formula  space group  case  experiment  functional  remark  electron band mass [m₀]
C7H7NO2S4  P21/c  at 2 GPa  -  MGGAC  doubtful  2.93
AlZn2NO2  Cmc2_1, no. 36  -  -  HSE06  -  0.29
Rb2CaMgBi2  P-4m2  -  -  LDA  -  0.10
As2Se3  C2/m  at 3 GPa  As2Se3 (phase not stated) at ambient pressure: electron mass 0.36 m_e  r2SCAN+D3(BJ)  -  0.22
GaTlCl6  C2, no. 5  -  -  rev-vdW-DF2  -  0.70
C2H3As  Cmc2_1, no. 36  -  -  r2SCAN+D3(BJ)  -  1.30
orthorhombic zinc germanium nitride  -  +2% uniaxial strain along [001], other dimensions held  -  r²SCAN  -  0.18
indium arsenate  C222_1, no. 20  -  -  GGA-PBEsol  doubtful: it relaxed to a cell whose proportions differ from the given one's by over 8%  0.38
SrZrP2O8  P-3m1  -  -  r²SCAN  -  0.83
silver metaphosphate  R-3, no. 148  on the lattice of AgVO3  -  r²SCAN  -  0.26
PbCa3Se4  P4/mmm, no. 123  -  -  GLLB-SC  -  0.19
AgTiF6  P-1, no. 2  -  -  TM  doubtful  1.72
Ag2ZnAl2S5  Cm  -  -  GGA-PBEsol  -  0.20
IrSbTe  P2_13, no. 198  -1% biaxial strain in the (111) plane  -  TM  -  0.57
LuLaGeN2O2  P3m1, no. 156  -  -  r²SCAN  -  0.55
ordered Cs0.75Na0.25S  Immm, no. 71  -  -  rMGGAC  -  0.59
ZnAs2Te  R3m, no. 160  -  -  PBEsol+D3  -  0.19
Cd3S2Te  Cm  +4.5% biaxial strain in the (001) plane  -  GGA-PBEsol  -  0.08
Hf3Si3N8  R3, no. 146  -  -  AM05  -  1.01
Cd3Mg3Se4Te2  P3m1, no. 156  -  -  HSE06  -  0.16
SrB2PbS6  R-3, no. 148  -  -  LAK  doubtful  0.73
Ca2MgO2I2  C2/m  -  -  PBEsol+D3(BJ)  -  0.32
arsenic trisulfide  Pnma, no. 62  on the lattice of As2Se3  -  LDA (VWN)  -  0.36
Bi2Cu3KRb2  R-3m, no. 166  -  -  GGA-PBEsol  doubtful  0.43
SnAlTe3  P-31m, no. 162  on the lattice of AlGeTe3  -  r2SCAN+D3(BJ)  -  0.37
ZnCd5S2Te4  Cm, no. 8  +3% biaxial strain in the (001) plane  -  r²SCAN  -  0.10
HfZnSe3  R-3, no. 148  at 6 GPa  -  GGA-PBEsol  -  0.44
CaB2Se4  Cccm, no. 66  on the lattice of CaB2S4  -  r²SCAN  -  0.40
Al2InAs3  Imm2, no. 44  +1% uniaxial strain along [001]  -  LDA  -  0.07
Zn2OCl2  Fddd, no. 70  +1.5% uniaxial strain along [001]  -  r²SCAN  -  0.32
Pt3SnS8  C2/m, no. 12  -  -  LDA  -  0.40
ordered Zn0.6Mg0.4S0.8Se0.2  I-4m2, no. 119  -  -  GGA-PBEsol  -  0.19